r2SCAN+rVV10 predicts that Fe<sub>2</sub>PdS<sub>4</sub> [C2/c, #15] has a V/N of 20 Å3/atom.
PBEsol predicts that a (105)-oriented PbZr<sub>2</sub>O<sub>2</sub> surface [I4/mmm, #139] has a work function of 4.1 eV.